Computed values

ordered Sr0.2Ca0.8O (#12), V_Sr / r²SCAN with HSE06 band edges / number of unpaired electrons in the -1 charge state 1 / number of unpaired electrons in the -2 charge state 0.00
Ga1 In1 O4 Zn1 (#160), Ir_Zn / r²SCAN with HSE06 band edges (remark: further charges may be stable) / number of unpaired electrons in the +3 charge state 0.00 / number of unpaired electrons in the +2 charge state 1 / number of unpaired electrons in the +1 charge state 2